Simulation summary

Q: What does r2SCAN + transition-state theory with a kT/h prefactor give for a near-interface C dangling bond with three Si back-bonds at SiO<sub>2</sub> on both polar faces of 4H-SiC, in model 3 (0.8 Å into the 4H-SiC from interface 2, the C face, (000-1), of 4H-SiC against SiO2, total charge +1, reaction: C-H + H in a bond of the channel → bare C + H2) (remark: one path at one site in one model; the bonds that change differ from those named; more than one step, with one saddle converged; a lower spin state wasn't relaxed; the same calculation in HSE06 missed its lab check)?
A: The log10 of the zero-point-corrected forward rate per second (at 125 °C) is -12.0 and the log10 of the zero-point-corrected forward rate per second (at 400 °C) is -1.6.

Q: What does r2SCAN+rVV10 give for polar orthorhombic (Pca21) ZrO2 with uncompensated vacancies on 3.12% of the O sites ((111) film at 0% biaxial strain, Zr32O62 cell, uniform polarization reversal through the tetragonal structure)?
A: The volume per cation site (at the transition state) is 33.84 Å³ and the theoretical band gap (at the transition state) is 1.36 eV.

Task: estimate the HSE06 (relaxed in HSE06) result for interstitial H in amorphous In-Ga-Sn-Zn oxide (In:Ga:Sn:Zn = 2:1:1:2) (145-atom sample no. 3, Fermi level at the conduction band minimum, against ½H2) (remark: a learned potential made the glass; not checked against measurements; includes a lasting rearrangement of the glass).
Answer: formation energy at the most stable site (charge -1, as a hydroxyl beside two trapped electrons) -0.34 eV

Task: estimate the r2SCAN+rVV10 result for the reaction CoBr* + Cl* → CoClBr(g) at the added Co atom (originally bonded to 4 Cl) on CoCl<sub>2</sub>(10-14) + 1 CoCl<sub>2</sub> unit (1.49 nm^2 surface supercell) (remark: not checked against measurements).
Answer: desorption energy of the etch product 1.42 eV

Task: estimate the HSE06 ΔSCF on r2SCAN geometries result for a Zn atom (with a share of the trapped electrons; neighbours O at 1.93 and 1.97 Å; nearest metal Zn at 2.47 Å; 1.83 Å from the defect) at an O vacancy (charge 0; the missing O was bonded to 5 Zn; nearest metals Zn at 1.7 Å, Zn at 1.8 Å, Zn at 2.0 Å, Zn at 2.1 Å and Zn at 2.5 Å) in a-In-Zn-O (cation ratio In:Zn = 1:2) (remark: not checked against measurements; a learned potential made the glass; it may ionize in a larger cell).
Answer: core-level Zn 2p binding-energy shift (relative to its element's mean in the defect-free film) 0.04 eV

Q: What does r2SCAN+rVV10//rev-vdW-DF2 give for the reaction MoF6* → MoF5* + F* on Si-terminated Mo3Si(110) precovered with 17.7 Mo per nm² (1.35 nm² cell) (remark: the same calculation in rev-vdW-DF2 missed its lab check on clean surfaces' barriers; no saddle, as the path falls straight to the products)?
A: The energy of the proposed path's top relative to the gas-phase reactant is -6.47 eV.

Q: What does r2SCAN+rVV10 give for one HCl molecule in amorphous TiSi2O6 (at one cell's bottleneck, in a ring of 1 Ti, 7 Si and 8 O atoms, centred 1.75 Å from the nearest atom of the undisturbed glass, closest contact H to O 1.73 Å) (remark: not checked against measurements; a learned potential made the glass; for the intact gas, which may also react with the glass)?
A: The barrier to permeation (highest point of the easiest path through the glass, relative to the free gas) is 1.24 eV, the barrier to diffusion (highest point of the easiest path through the glass, relative to the lowest site) is 1.82 eV and the zero-point correction to the barrier to permeation is 0.07 eV.

Q: What does PW6B95-D3(BJ)//ωB97X-D3(BJ) give for the reactant complex of the gas-phase ligand exchange Ni(tmeda)Cl2 + SiH3N(CH3)2 → Ni(N(CH3)2)(tmeda)Cl + SiH3Cl (triplet; tmeda: tetramethylethylenediamine) (remark: not checked against measurements)?
A: The enthalpy at 298 K relative to the separated reactants is -43.7 kJ/mol.

Q: What does DD-PBE0 on HSE06 geometries give for the As<sub>Ga</sub>–Te<sub>As</sub> pair in GaAs (gallium arsenide) (charge 0, spin 1/2, about C3v symmetry, nucleus: Te with 3 Ga at 2.63 Å, part of the defect, 3.43 Å from the atom with the most spin) (remark: the isotropic part lacks core polarization)?
A: The isotropic ¹²⁵Te hyperfine coupling a is -44.0 MHz and the axial ¹²⁵Te hyperfine coupling b (A∥ = a + 2b) is -14.5 MHz.

Task: estimate the LAK on r2SCAN geometries result for an O atom (bonded to 2 In, 1 Ga and 1 Zn; 3.62 Å from the defect) at an O vacancy (charge +2; the missing O was bonded to 2 In, 1 Ga and 1 Zn; nearest metals Zn at 2.3 Å, Ga at 2.3 Å, In at 2.4 Å, In at 2.4 Å and Zn at 3.7 Å) in amorphous InGaZnO<sub>4</sub> quenched at 3 K/ps (remark: such values missed their lab check; a learned potential made the glass; the sign means little, as η is near 1).
Answer: quadrupole coupling C_Q of ¹⁷O 1.40 MHz

Task: estimate the HSE06 on r2SCAN geometries result for an H atom (neighbours Ga at 1.82 Å (which has 4 O), Ga at 1.85 Å (5 O); nearest O at 2.64 and 2.69 Å) at an O vacancy holding one H (charge 0; as H on metal; the missing O was bonded to 2 Ga; nearest metals Ga at 1.7 Å, Ga at 2.1 Å, Ga at 2.7 Å, Zn at 2.8 Å and Zn at 3.1 Å) in a-InGaZnO (In:Ga:Zn = 1:4:1) (remark: not checked against measurements; a learned potential made the glass; it may ionize in a larger cell; this form is never the stable one in HSE06).
Answer: isotropic ¹H hyperfine coupling 124 MHz, principal ¹H hyperfine value (smallest in size) 116 MHz, principal ¹H hyperfine value (middle in size) 117 MHz and principal ¹H hyperfine value (largest in size) 137 MHz

Task: estimate the HSE06-D3(BJ)//r2SCAN+rVV10 result for the reaction Cd(CO)2* + 2 F* → Cd vacancy + CdF2(CO)2(g) at a top Cd atom (originally bonded to 7 F) on CdF<sub>2</sub>(111) surface (1.50 nm^2 surface supercell) (remark: not checked against measurements; a state may be metastable).
Answer: desorption energy of the etch product 2.32 eV

Task: estimate the rev-vdW-DF2 result for a single rhodium atom substituted into the molybdenum lattice 0.7 Å beneath the (111) face (remark: this method missed its lab check on pure metals).
Answer: substitution energy (Rh taken from solid Rh, Mo returned to solid Mo) -0.16 eV and segregation energy (from the like site 5.2 Å deep, negative if this site is favored) -0.78 eV

Q: What does r2SCAN+rVV10 give for a t-Hf<sub>0.5</sub>Zr<sub>0.5</sub>O<sub>2</sub> (110) slab in vacuum (P42/nmc, 6 cation layers) (indexed with a = 3.6 Å, b = 3.6 Å, c = 5.2 Å, Hf and Zr on alternating planes, each surface with 2 added O in peroxide form per 26 Å²) (remark: not checked against measurements; it may have no barrier to the lower form; only metastable)?
A: The effective coordination number in cation layer 1 (counted from the surface, mean of both faces) is 7.5.

Task: estimate the collision-limit rate theory on r2SCAN-D4//ωB97X-D3(BJ) result for the gas-phase protolysis Rh(CH3O)Cl2 + CH3OH → Rh(CH3O)2Cl + HCl (remark: the same calculation in ωB97M-V missed its lab check on rates; no saddle was found, and the real rate may be far lower).
Answer: log10 of an upper bound on the rate constant in cm³ molecule⁻¹ s⁻¹ (100 °C, high-pressure limit) -13.5, log10 of an upper bound on the rate constant in cm³ molecule⁻¹ s⁻¹ (200 °C, high-pressure limit) -12.8, log10 of an upper bound on the rate constant in cm³ molecule⁻¹ s⁻¹ (300 °C, high-pressure limit) -12.4 and log10 of an upper bound on the rate constant in cm³ molecule⁻¹ s⁻¹ (400 °C, high-pressure limit) -12.1

Task: estimate the hybrid DFT (HSE06) result for an O vacancy holding one H (charge 0; as H on metal; the missing O was bonded to 1 Ga and 3 Zn; nearest metals Zn at 1.7 Å, Zn at 2.0 Å, Zn at 2.1 Å, Ga at 2.2 Å and Zn at 3.3 Å) in a-Ga-Zn-O (cation ratio Ga:Zn = 1:2) (remark: not checked against measurements; a learned potential made the glass).
Answer: energy relative to the mean of the two neighbouring charge states (positive if this form is never stable) 0.90 eV

Task: estimate the r2SCAN+rVV10//rev-vdW-DF2 result for CH<sub>3</sub>OH* → CH<sub>2</sub>OH* + H* on Ru(0001) with 3.1 Me-amd per nm² (1.59 nm² cell, Me-amd: N,N'-dimethylacetamidinate) (remark: the same calculation in rev-vdW-DF2 missed its lab check on clean surfaces' barriers; it binds differently on the clean surface; the clean surface's cell may differ in width).
Answer: energy of the transition state less that on the clean surface, both relative to the gas 0.52 eV

Q: What does r2SCAN+rVV10 give for perovskite-type BaTiO<sub>3</sub> in which 1 Ba are replaced by La and 1 Ba by K, per 8 formula units (most stable configuration found, cell and ions fully relaxed, Cm symmetry) (remark: not checked against measurements)?
A: The effective coordination number of K is 11.8, the largest displacement of K from its ideal site is 0.09 Å, the mean bond length of La is 2.713 Å, the shortest bond of La is 2.597 Å, the effective coordination number of La is 11.5 and the largest displacement of La from its ideal site is 0.15 Å.

Task: estimate the spin-polarized r2SCAN+rVV10 on geometries relaxed without spin result for a shorted capacitor of polar (Pca21) Hf0.5Zr0.5O2 (001) between Pd(110) electrodes (8 cation planes thick, ordered alloy, fcc Pd strained to fit the film, abrupt single-domain model, polarization counted from cubic fluorite) (remark: the same calculation in r2SCAN+rVV10 missed its lab check; an electrode reconstructed; includes any change in the interface's bonding).
Answer: change in the electron barrier on polarization switching (pointing away from the electrode minus toward it) -0.48 eV

Q: What does PBE0-D3(BJ)//ωB97X-D3(BJ) give for the reaction of MoHCl<sub>3</sub> with H<sub>2</sub> to form MoH<sub>2</sub>Cl<sub>2</sub> and HCl in the gas phase (remark: the same calculation in ωB97M-V missed its lab check on activation energies; the saddle lies below the separated products)?
A: The activation enthalpy at 298 K (from separated reactants, triplet path) is 115.7 kJ/mol.

Task: estimate the rev-vdW-DF2 result for the band of the Hf-N stretch of N bonded to two C and Hf (mixed with the N-C stretch of CH3 bonded to N; the lower in wavenumber of 2 such; one mode per cell) at the reacting site before the step O-H* + (O)2Hf(NEtMe)2* → (O)3Hf(NEtMe)* + HNEtMe (earlier: Hf(NEtMe)4 binds at O-H and loses NEtMe as HNEtMe, then the grafted group loses NEtMe as HNEtMe to another O-H) on a-SiO<sub>2</sub> with 4.1 surface OH sites per nm² (supercell cross-section 1.5 nm²) (remark: not checked against measurements; one small patch, and a learned potential made the glass).
Answer: infrared intensity (per cell, field normal to the surface) 12 km/mol

Q: What does hybrid DFT (HSE06) give for the point defect Co<sub>i</sub> in ceria (CeO<sub>2</sub>)?
A: The distance from the Co atom to its nearest neighbour, O (charge +4) is 1.85 Å, the distance from the Co atom to its nearest neighbour, O (charge +2) is 2.25 Å and the distance from the Co atom to its nearest neighbour, O (charge +1) is 2.15 Å.

Task: estimate the DFT (r2SCAN) result for a (111)-oriented surface of ZnCu (Pm-3m, #221) (relaxed 1×1 slab with Zn and Cu terminations, thickness 16.9 Å, interlayer spacing at the cut 0.84 Å, outermost Zn of the Zn-terminated surface) (remark: may depend on the slab's thickness).
Answer: outward displacement from the bulk site -0.20 Å, lateral displacement from the bulk site 0.00 Å, Bader charge 0.19 e and shortest Zn-Cu distance 2.433 Å

Task: estimate the DFT (r2SCAN) result for a Ga atom (bonded to 4 O; 3.96 Å from the defect) at interstitial H (charge -1; as H on metal; nearest metals Ga at 1.6 Å, In at 2.3 Å, Zn at 2.7 Å, In at 2.8 Å and In at 3.3 Å) in a-InGaZnO (In:Ga:Zn = 3:2:1) (remark: such values missed their lab check; a learned potential made the glass; usually not the lowest form at this charge).
Answer: quadrupole coupling C_Q of ⁷¹Ga -13.7 MHz and field-gradient asymmetry η 0.43

Task: estimate the DFT-LDA result for rock-salt MgO with 2 Be for Mg in 16 formula units (one quasi-random cell, (001) film at +1% biaxial strain, space group P1, pseudocubic axes a ≤ b) (remark: the same calculation in r2SCAN+rVV10 missed its lab check; r2SCAN+rVV10 missed a lab check of how strain shifts anatase's soft mode).
Answer: soft-mode share of the ionic permittivity along a 0.10

Task: estimate the r2SCAN+rVV10 result for the point defect Mo<sub>i</sub> in Bi<sub>3</sub>SbTe<sub>6</sub> (R-3m, #166) (ordered alloy) (remark: this charge state isn't settled).
Answer: distance from the Mo atom to its nearest neighbour, Sb (charge +2) 2.77 Å, distance from the Mo atom to its nearest neighbour, Sb (charge +1) 2.77 Å and distance from the Mo atom to its nearest neighbour, Sb (charge 0) 2.68 Å

Task: estimate the r2SCAN+rVV10//rev-vdW-DF2 result for SiHCl<sub>2</sub>* dissociation to SiHCl* + Cl* on the Ti<sub>5</sub>Si<sub>3</sub>(0001) surface exposing both Si and Ti (remark: the same calculation in rev-vdW-DF2 missed its lab check; run without spin, with rev-vdW-DF2's change with spin added; the program warned about an electronic state; no saddle was found on the path).
Answer: energy of the proposed path's top above the adsorbed reactant 0.49 eV

Task: estimate the r2SCAN on HSE06 geometries result for the point defect Li<sub>Zr</sub> in baddeleyite (zirconia) (charge -2, spin 1/2, about C1 symmetry, nucleus: O with 3 Zr at 2.03 to 2.18 Å, 2.85 Å from the atom with the most spin) (remark: this charge is never the stable one).
Answer: quadrupole coupling eQVzz/h of ¹⁷O -1.03 MHz and net spin on the atom (in its Voronoi cell) 0.041 electrons

Task: estimate the DFT (r2SCAN) result for layered hexagonal (held flat) AlN with Mg on 8.33% of the cation sites and Sn on 8.33% of the cation sites (stress-free, one quasi-random Al40Mg4Sn4N48 cell) (remark: not checked against measurements).
Answer: energy relative to the wurtzite phase 226.0 meV per formula unit

Task: estimate the hybrid DFT (HSE06) result for the C<sub>Si</sub>–C<sub>i</sub> pair in 4H-silicon carbide (4H polytype, charge -1, spin 1/2, on the quasi-cubic site of Si, about Cs symmetry, nucleus: C with 3 C at 1.43 to 1.58 Å, part of the defect, 1.43 Å from the atom with the most spin).
Answer: principal ¹³C hyperfine value (smallest in size) -18.1 MHz, principal ¹³C hyperfine value (middle in size) -18.2 MHz, principal ¹³C hyperfine value (largest in size) -21.3 MHz and core-polarization part of the isotropic ¹³C hyperfine coupling 2.59 MHz

Task: estimate the G0W0@r2SCAN + r2SCAN relaxation energies result for the point defect Au<sub>i</sub> in AlGa<sub>3</sub>P<sub>4</sub> (P-43m, #215) (ordered alloy) (remark: a lower state may be missing; spin-orbit coupling matters here, and is left out; less sure for a partly filled d or f shell; not converged with the cell's size; not checked against measurements).
Answer: transition level above valence band (+1/-1) 1.68 eV

Q: What does DFT (r2SCAN) give for an O atom (bonded to 1 In and 2 Ga; 3.70 Å from the defect) at two interstitial H from a split H2 (charge 0; as one H on metal and a hydroxyl; the metals nearest to either H are In at 1.8 Å, Ga at 2.3 Å, In at 2.7 Å, In at 2.7 Å and In at 2.8 Å) in a-In-Ga-O (cation ratio In:Ga = 1:1) (remark: not checked against measurements; a learned potential made the glass; with the core hole its sign may differ)?
A: The initial-state O 1s binding-energy shift (relative to its element's mean in the defect-free film) is 0.83 eV and the initial-state O 1s binding-energy shift (relative to the same atom without the defect) is 0.18 eV.